Task: estimate the DFT (PBE) result for InBNP (P3m1).
Answer: volume per atom 14.1 A^3/atom

Q: What does DFT (PBEsol) give for RuW2NbO8 (Cmmm) (remark: doubtful)?
A: The electronic density of states near the Fermi level (within about 0.4 eV) is 0.315 states/eV per atom.

Q: What does DFT (PBEsol) give for RuCr$_2$Pd (P4/mmm, no. 123)?
A: The electronic density of states near the Fermi level (within about 0.4 eV) is 1.376 states/eV per atom and the maximum atom-resolved spin moment is 2.431 μ_B.

Task: estimate the DFT (PBE) result for ordered Hf$_{0.5}$Zr$_{0.5}$N (P4/mmm, no. 123).
Answer: formation energy from the elements -1.74 eV per atom

Task: estimate the GW (G₀W₀@PBE) result for ordered Hf$_{0.5}$Zr$_{0.5}$O$_2$ (P-4m2, no. 115) (-1.6% biaxial strain in the (110) plane).
Answer: theoretical minimum direct band gap 5.880 eV

Task: estimate the DFT (PBE) result for ScAlIn$_2$O$_6$ (R3, no. 146) (-1.5% uniaxial strain along [0001]).
Answer: total energy per atom referenced to zero strain 1.577 meV atom⁻¹ and uniaxial stress (tension positive) -2.888 GPa

Q: What does DFT (PBE) give for ordered In$_{0.2}$Ga$_{0.8}$As (R3m, no. 160) (-1.6% uniaxial strain along [1-100])?
A: The length of lattice vector a is 4.084 Å, the c is 50.77 Å, the ρ is 5.165 g/cm³, the mean nearest-neighbour distance is 2.499 Å, the shortest bond length from Ga to its first coordination sphere is 2.478 Å and the longest Ga–X distance (X = first-shell neighbor) is 2.512 Å.

Task: estimate the mBJ result for ScAlO3 (R32).
Answer: electron effective mass m* 2.67 m₀

Q: What does SevenNet-l3i5 (machine-learned potential) give for InAl3O6 (Cm)?
A: The compression modulus is 152 GPa.

Task: estimate the PBE+D3(BJ) result for PbGePAs (R3m, no. 160) (at 4 GPa).
Answer: length of lattice vector a 3.799 Å, c 24.70 Å, ρ 6.222 g/cm³, mean nearest-neighbour distance 2.403 Å, shortest bond length from As to its first coordination sphere 2.460 Å and longest As–X distance (X = first-shell neighbor) 2.460 Å

Q: What does hybrid DFT (HSE06) give for ScNbAs$_2$ (P-6m2, no. 187) (at 10 GPa)?
A: The theoretical bandgap energy is 0.00 eV.

Q: What does DFT (PBEsol) give for TiGe (Fm-3m, no. 225)?
A: The formation energy from the elements is -0.53 eV per atom.

Task: estimate the GLLB-SC result for Ga$_3$PAs$_2$ (P3m1, no. 156) (at 4 GPa).
Answer: hole effective mass (harmonic mean over directions) 0.196 m₀

Task: estimate the GW (G₀W₀@PBE) result for GaAl$_2$As$_3$ (I-4m2, no. 119) (+2% uniaxial strain along [001]).
Answer: theoretical bandgap energy 1.89 eV

Q: What does SevenNet-l3i5 (machine-learned potential) give for WMoRuB2 (Cmmm)?
A: The arithmetic mean of the Voigt and Reuss shear moduli is 98.65 GPa and the VRH-averaged elastic modulus E is 269.9 GPa.

Q: What does DFT (PBEsol) give for Ni$_2$AuIn$_3$ (Cccm, no. 66) (at 7.5 GPa)?
A: The volume per atom is 17.5 A^3/atom.

Q: What does DFT (PBEsol) give for ordered RbCuSe$_{0.5}$Te$_{0.5}$ (P4mm, no. 99)?
A: The volume per atom is 26.2 A^3/atom.

Q: What does PBE+U give for GdNi$_9$Sn$_4$ (I4/mcm, no. 140)?
A: The net magnetic moment μ is 0.53 μB per atom.

Task: estimate the rSCAN result for Sn$_2$GeC (P-4m2, no. 115).
Answer: theoretical bandgap energy 0.00 eV

Q: What does DFT (r2SCAN) give for Ba2TiNbO6 (P4/mmm)?
A: The ρ is 6.383 g/cm³, the mean nearest-neighbour distance is 2.182 Å, the length of lattice vector a is 4.053 Å, the c is 8.098 Å and the mean distance d$_{avg}$ of the 12 nearest atoms from the Ba site is 2.866 Å.

Task: estimate the SevenNet-0 (machine-learned potential) result for CsSc3Au2Te6 (C2/m) (-1.5% uniaxial strain along [010]).
Answer: volume per atom 31.2 A^3/atom

Task: estimate the PET-OMAD-S (machine-learned potential) result for W$_4$PBr (P4mm, no. 99) (remark: doubtful: it includes the strain energy of another functional's geometry).
Answer: formation energy from the elements 0.11 eV per atom

Q: What does DFT (PBEsol) give for Cu2InAlO4 (P-3m1) (-2% biaxial strain in the (10-10) plane)?
A: The softest optical mode frequency at q = 0 (negative if unstable) is 39.14 1/cm.

Task: estimate the DFT (r2SCAN) result for SiC (P3m1).
Answer: electronic density of states near the Fermi level (within about 0.2 eV) 0.158 states/eV per atom